compound & case & method & remark & result \\
\hline
free-standing Hf0.5Zr0.5O2 slab (parent phase: polar orthorhombic Pca21, orientation: (001), cation layers: 6) & polar axis c, Hf and Zr in alternate planes, with 1 HF taken up on each face per 26 Å² cell, faces named by its polarization as cut & r2SCAN+rVV10 & not checked against measurements; the film left that phase as it relaxed, and what it became depends on the search; sensitive to the arrangement of H & vacuum level of the positively polarized surface relative to the negatively polarized surface 0.00 eV \\
free-standing ZrO2 slab (parent phase: polar orthorhombic Pca21, orientation: (111), cation layers: 5) & polar axis c, at +3% biaxial strain, with 1 × (OH⁻ added on the positive face and H⁺ added on the negative face) per 49 Å² cell & r2SCAN+rVV10 & not checked against measurements; sensitive to the arrangement of H & vacuum level of the positively polarized surface relative to the negatively polarized surface 0.79 eV; Δ(E_vac − E_VBM) relative to the bare film (bulk VBM, mean of the two faces) -0.38 eV \\
free-standing (101)-oriented film of polar orthorhombic HfO2 (Pmn21, 6 cation layers thick) & indexed on a 3.4 × 5.1 × 3.8 Å cell, 1×2 cell, with 1 × (O²⁻ added on the positive face and O²⁻ taken off on the negative face) per 52 Å² cell & r2SCAN+rVV10 & not checked against measurements; it may have no barrier to the lower form; only metastable & vacuum level of the positively polarized surface relative to the negatively polarized surface 0.55 eV \\